First-principles data

Li5InO4 (space group P2/m)
functional: MS-PBEl
hole mass (harmonic mean over directions): 1.778 m_e

orthorhombic zinc titanium oxide ZnTiO₃ (space group Cmc2₁, no. 36)
functional: PBEsol+U
hole mass (harmonic mean over directions): 1.919 m_e

tetragonal ordered KBr₀.₂I₀.₈ (space group I4/mmm, no. 139)
functional: mBEEF
hole mass (harmonic mean over directions): 1.530 m_e

triclinic yttrium copper molybdenum oxide YCuMo₂O₈ (space group P1̄, no. 2)
functional: AM05
hole mass (harmonic mean over directions): 2.110 m_e

SrMg2AsP (space group P-3m1), 2 + 2 superlattice
functional: PBEsol+D3
hole mass (harmonic mean over directions): 0.285 m_e

trigonal HgBe₃S₃Se (space group P3m1, no. 156)
functional: PBEsol
hole mass (harmonic mean over directions): 0.608 m_e
shear modulus (Hill average): 41.16 GPa
Young's modulus (Hill average): 105.0 GPa
elastic constant C11: 124.6 GPa
elastic constant C12: 47.61 GPa

tetragonal francium thallium niobium sulfide FrTl₂NbS₄ (space group I4̄2m, no. 121)
functional: r2SCAN+D3(BJ)-ATM
hole mass (harmonic mean over directions): 0.723 m_e

monoclinic barium calcium silver sulfide BaCaAg₄S₄ (space group C2/m, no. 12)
functional: SOGGA
hole mass (harmonic mean over directions): 0.381 m_e